When a single gas-phase pair of neutral Br and Y atoms (head-on impact, CM-frame energies, lowest electronic state obtained) is calculated with scalar-relativistic MP2 (remark: not checked against measurements), the classical turning point at 1 eV is 1.885 Å, the classical turning point at 3 eV is 1.822 Å, the classical turning point at 10 eV is 1.671 Å, the classical turning point at 30 eV is 1.453 Å, the classical turning point at 300 eV is 0.876 Å and the classical turning point at 1000 eV is 0.626 Å.

When a single gas-phase pair of neutral Al and Bi atoms (head-on impact, CM-frame energies, lowest electronic state obtained) is calculated with scalar-relativistic ωB97M-V (remark: not checked against measurements), the classical turning point at 300 eV is 0.830 Å, the classical turning point at 1000 eV is 0.584 Å and the classical turning point at 3000 eV is 0.4044 Å.

When an isolated pair of neutral Sb and Os atoms (lowest electronic state found, head-on collision, by centre-of-mass energy) is calculated with scalar-relativistic ωB97M-V (remark: not checked against measurements; lacks spin-orbit coupling, which matters here), the classical turning point at 1 eV is 1.962 Å, the classical turning point at 3 eV is 1.885 Å, the classical turning point at 10 eV is 1.732 Å, the classical turning point at 30 eV is 1.531 Å, the classical turning point at 100 eV is 1.257 Å and the classical turning point at 300 eV is 1.003 Å.

When a single gas-phase pair of neutral H and Zn atoms (head-on impact, CM-frame energies, lowest electronic state obtained) is calculated with scalar-relativistic LDA (remark: not checked against measurements), the classical turning point at 1 eV is 1.128 Å, the classical turning point at 3 eV is 1.021 Å, the classical turning point at 10 eV is 0.838 Å, the classical turning point at 30 eV is 0.634 Å, the classical turning point at 100 eV is 0.4283 Å and the classical turning point at 300 eV is 0.2843 Å.

We ran scalar-relativistic ωB97M-V on a single gas-phase pair of neutral Zr and Cs atoms (head-on impact, CM-frame energies, lowest electronic state obtained) (remark: not checked against measurements) and found that its classical turning point at 1 eV is 2.410 Å, its classical turning point at 3 eV is 2.189 Å, its classical turning point at 10 eV is 1.900 Å, its classical turning point at 30 eV is 1.609 Å, its classical turning point at 100 eV is 1.278 Å and its classical turning point at 300 eV is 0.981 Å.

When a single gas-phase pair of neutral Nb and Au atoms (head-on impact, CM-frame energies, lowest electronic state obtained) is calculated with scalar-relativistic MP2 (remark: not checked against measurements), the classical turning point at 1 eV is 1.920 Å, the classical turning point at 3 eV is 1.840 Å, the classical turning point at 10 eV is 1.669 Å, the classical turning point at 30 eV is 1.457 Å, the classical turning point at 100 eV is 1.199 Å and the classical turning point at 300 eV is 0.966 Å.

When a single gas-phase pair of neutral Y and Au atoms (head-on impact, CM-frame energies, lowest electronic state obtained) is calculated with scalar-relativistic CCSD(T) (remark: not checked against measurements), the classical turning point at 1 eV is 1.967 Å, the classical turning point at 3 eV is 1.880 Å, the classical turning point at 10 eV is 1.701 Å, the classical turning point at 30 eV is 1.472 Å and the classical turning point at 100 eV is 1.201 Å.

When a single gas-phase pair of neutral Ni and Sn atoms (head-on impact, CM-frame energies, lowest electronic state obtained) is calculated with scalar-relativistic CCSD(T) (remark: not checked against measurements), the classical turning point at 1 eV is 1.809 Å, the classical turning point at 3 eV is 1.724 Å, the classical turning point at 10 eV is 1.560 Å, the classical turning point at 100 eV is 1.097 Å and the classical turning point at 300 eV is 0.860 Å.